According to OFR2, MgGeSbAs (space group P1, No. 1) (remark: doubtful: it includes the strain energy of another functional's geometry) has a configurational energy (I212121 ordering taken as zero) of 53.29 meV/atom.
At the B1WC level, GaAgSO (space group P1, No. 1) (P1 order with 60% unlike pairs) (remark: doubtful: it includes the strain energy of another functional's geometry) shows a configurational energy (I212121 ordering taken as zero) of 2.186 meV/atom.
According to r²SCAN, AlAgSTe (space group P1, No. 1) (P1 order with 58% unlike pairs) has a configurational energy (I212121 ordering taken as zero) of 4.951 meV/atom.
At the PBEsol+D3(BJ) level, KAlSeTe (space group P2221) (remark: doubtful: it includes the strain energy of another functional's geometry) shows a configurational energy (I212121 ordering taken as zero) of -7.366 meV/atom.
At the SCAN level, SnMgCSe (space group Amm2, No. 38) (remark: doubtful: it includes the strain energy of another functional's geometry) shows a configurational energy (I212121 ordering taken as zero) of 30.86 meV/atom.
According to LAK, TiSSe (space group C2) (C2 order) (remark: doubtful: it includes the strain energy of another functional's geometry) has a configurational energy (I212121 ordering taken as zero) of 1.052 meV/atom.
According to optPBE-vdW, InAgTeSe (space group P1, No. 1) (P1 order with 58% unlike pairs) (remark: doubtful: it includes the strain energy of another functional's geometry) has a configurational energy (I212121 ordering taken as zero) of -0.652 meV/atom.
According to HSE06, CdSnAsP (space group Ama2) (C2 order with 58% unlike pairs) (remark: doubtful: it includes the strain energy of another functional's geometry) has a configurational energy (I212121 ordering taken as zero) of 2.428 meV/atom.
At the mBEEF level, AlCuSSe (space group P1, No. 1) (P1 order with 58% unlike pairs) (remark: doubtful: it includes the strain energy of another functional's geometry) shows a configurational energy (I212121 ordering taken as zero) of -0.246 meV/atom.
At the LDA level, MgSiAsP (space group P1, No. 1) (P1 order with 58% unlike pairs) (remark: doubtful: it includes the strain energy of another functional's geometry) shows a configurational energy (I212121 ordering taken as zero) of -0.462 meV/atom.
At the r²SCAN level, AlCuSTe (space group Pmm2, No. 25) shows a configurational energy (I212121 ordering taken as zero) of 11.02 meV/atom.
According to LDA, AgPAsN (space group C2, No. 5) (C2 order with 36% unlike pairs) (remark: doubtful: it includes the strain energy of another functional's geometry) has a configurational energy (I212121 ordering taken as zero) of 68.34 meV/atom.